DFT results

Calculations on YThBeAl₂Si₃ [P3m1, no. 156] with r²SCAN yield a net moment of 0.00 μB/atom.
Calculations on Ba₃Ir₂O₉(112̄6) surface [R3̄c, no. 167] with r²SCAN yield a surface energy of 0.67 J/m2.
With r2SCANh, we obtain for Cu₂₄As₇PoS₃₁Cl [Cm, no. 8] a net moment of 0.00 μB/atom.
Calculations on ordered WTe₁.₅Se₀.₅(0 0 1) surface [Pm, no. 6] with r2SCAN+rVV10 yield a surface energy of 0.16 J/m2.
With r2SCAN+rVV10, we obtain for RbLa₄InTe₄ [P3̄m1, no. 164] a density of 5.71 g/cm³, an energy above competing phases of 15 meV/atom, a cohesive energy of 4.60 eV/atom and a states at Fermi level of 0.51 per eV per atom.
Calculations on double perovskite Sr₂CoNbO₆ [Fm3̄m, no. 225] with r2SCAN+U yield a bulk modulus of 188 GPa.
Calculations on Ga4As2O9 [P2/m] with HSEsol yield an energy of formation of -1.74 eV/atom.
With r²SCAN, we obtain for delafossite copper scandium oxide [R3̄m, no. 166] an energy of formation of -2.60 eV/atom.
Calculations on YRhGeO₅(2 0 1) surface [Pbam, no. 55] with r²SCAN yield a surface energy of 1.52 J/m2.
With r²SCAN, we obtain for Cs₂TeBr₂F₄ [P1̄, no. 2] a volume of 28.9 Å³/atom.
Calculations on H in an interstitial position (Hᵢ) in Ba₂P₇Br [P2₁/m, no. 11] with the study of a defect (r2SCAN, against HSE06's band edges) yield a defect's formation energy in mid-gap, under the growth that favours it of 1.32 eV and a formation energy of interstitial H⁺ at the valence-band top of 0.17 eV.
With r2SCAN+rVV10, we obtain for Sr₂AgAsTe(101̄3) surface [P6₃/mmc, no. 194] a surface energy of 0.86 J/m2.
With GGA-PBEsol, we obtain for KCuZrSe3 [Cmcm] a bulk modulus of 36 GPa.
Calculations on Cu₅InSi₂Se₈(1 1 1̄) surface [P1, no. 1] with r²SCAN yield a surface energy of 0.36 J/m2.
With HSE, we obtain for KNaCdTe₂ [Cmc2₁, no. 36] a theoretical least direct gap of 2.11 eV.
Calculations on Sc₂Zr₃Ir₃Cu₂Sn₂Sb₃ [R3m, no. 160] with r2SCANh yield a net moment of 0.00 μB/atom.
Calculations on FePtP₆ [C2/m, no. 12] with HSE yield a theoretical band gap of 0.06 eV.
Calculations on NiFeZr8Ru7Te8 [F-43m] with r2SCAN+rVV10 yield a net moment of 0.00 μB/atom.
Calculations on Tl₂Sr₃O₄ [P3̄m1, no. 164] with r2SCAN+rVV10 yield a bulk modulus of 52 GPa.
Calculations on Ag₇Hg₄AlSn₃TcTe₈Se₈ [P1, no. 1] with r2SCAN+rVV10 yield a net moment of 0.16 μB/atom.
With r²SCAN, we obtain for TiRh₂Cu(0 0 1) surface [P4₂/mmc, no. 131] a surface energy of 2.40 J/m2.
Calculations on KCuZrTeSe2 [C2/m] with r²SCAN yield an energy of formation of -1.19 eV/atom.
With r²SCAN, we obtain for NbW2C3 [P-62m] a volume of 10.8 Å³/atom.
Calculations on CsSn₂CN₃H₆Br₆ [R3, no. 146] with r2SCAN+rVV10 yield a volume of 22.2 Å³/atom.
Calculations on NbO₂Br (niobium dioxide bromide) [Pnma, no. 62] with r2SCAN+D4 yield a shear modulus of 22 GPa and a Young's modulus of 55 GPa.
Calculations on Sc₂TcSi₂ [P4/mbm, no. 127] with r²SCAN yield a theoretical band gap of 0.00 eV.
With GGA-PBEsol, we obtain for ScPdB₃ [P6̄m2, no. 187] a bulk modulus of 207 GPa.
With r²SCAN, we obtain for Sc₃Hf₃Pd₂Al₄ [F4̄3m, no. 216] an energy of formation of -0.57 eV/atom.
With r²SCAN, we obtain for LiCa₃YO₅ [C2, no. 5] a density of 3.72 g/cm³, an energy above competing phases of 41 meV/atom and a cohesive energy of 5.77 eV/atom.
In experiments on Bi2Te3 (R-3m), the density is 7.73 g/cm³ (298 K) and the cohesive energy is 2.34 eV per atom (heats of formation). Calculations on alpha-bismuth(III) telluride with r2SCAN+rVV10 yield a density of 7.59 g/cm³, an energy above competing phases of -64 meV/atom and a cohesive energy of 2.79 eV/atom.
With r2SCAN+rVV10, we obtain for CdInPS(112̄0) surface [R3m, no. 160] a surface energy of 0.71 J/m2.
With the study of doping limits (r2SCAN+rVV10, against HSE06's band edges), we obtain for ordered W₀.₅Mo₀.₅Te₂ [Cm, no. 8] a n-type doping limit below the conduction-band bottom of -0.54 eV.